Calculated properties

Within r2SCAN ΔSCF, an In atom (with a share of the trapped electrons; neighbours O at 2.13, 2.15, 2.19 and 2.35 Å; nearest metal In at 3.10 Å; 1.92 Å from the defect) at an O vacancy (charge 0; the missing O was bonded to 2 In and 2 Zn; nearest metals In at 1.6 Å, In at 1.9 Å, Zn at 2.4 Å, Zn at 3.1 Å and Ga at 3.6 Å) in underdense amorphous InGaZnO4 of density 5.53 g/cm³ (remark: not checked against measurements; a learned potential made the glass) is found to have an indium 3d core-level binding energy minus its mean value in the film without defects of -0.20 eV.